Computed values

Compound  Space group  Theory  Result
Rb3NpO4(OH)2·3H2O  C2/c  r²SCAN + spin-orbit coupling  valence-band spin-splitting energy 0.00 meV; linear spin-splitting coefficient for holes 0.00 eV Å; conduction-electron spin splitting 0.00 meV; conduction-band spin-splitting coefficient α 0.00 eV Å
tetragonal YZrCu  P4/nmm, no. 129  r²SCAN  lightness in the CIE L*a*b* color space 77; CIE 1976 a* coordinate 5; b* value 5; CIELAB chroma C* 6
orthorhombic MgTi4N5  Immm, no. 71  r²SCAN  elastic constant C44 200 GPa; elastic constant C55 202 GPa; elastic constant C66 196 GPa
SrRu2AsP  I4mm  r²SCAN  strontium 4d density of states at the Fermi energy per eV per strontium atom 0.14; ruthenium 4d density of states at the Fermi energy per eV per ruthenium atom 0.45; arsenic 4s density of states at the Fermi energy per eV per arsenic atom 0.027; arsenic 4p density of states at the Fermi energy per eV per arsenic atom 0.21; phosphorus 3p density of states at the Fermi energy per eV per phosphorus atom 0.20
LuVO3 perovskite  -  r²SCAN+U  Pugh ratio (K/G) 2.14; speed of sound (longitudinal) 6.31 km/s; transverse sound velocity 3.39 km/s; mean acoustic wave velocity 3.78 km/s; TD 507 K; lower limit of lattice thermal conductivity 1.5 W m-1 K-1
Zr4CuZn  P4/mmm  r²SCAN  absorptive part of the interband relative permittivity at 3 eV 14; absorptive part of the interband relative permittivity at 5 eV 9.1
monoclinic BaSrNi  C2/m, no. 12  r²SCAN+rVV10  formation energy from the elements 0.0 eV per atom
orthorhombic Sm3InS6  Pnnm, no. 58  r²SCAN  formation energy from the elements -2.0 eV per atom